formula	system	theory	minimum Si-N distance between adsorbate Si and surface N [angstrom]
H3Si-N(CH3)2 adsorbed on the bare (100) surface of ZrN	coverage 0.73 per nm², intact	vdW-DF2	1.78